DFT results

Crystal  Symmetry  Method  ΔE = E(FM) − E(lowest order, noncollinear included) [meV per magnetic atom]
Ca$_2$Ru$_2$O$_7$  Fd$\bar{3}$m, no. 227  DFT (r2SCAN)  134
Zr$_5$MnSb$_2$  I4/mcm, no. 140  DFT (r2SCAN)  39
Mn$_4$FeGa  C2/m, no. 12  DFT (r2SCAN)  171
Ca2Mn3O8  C2/m  DFT (r2SCAN)  11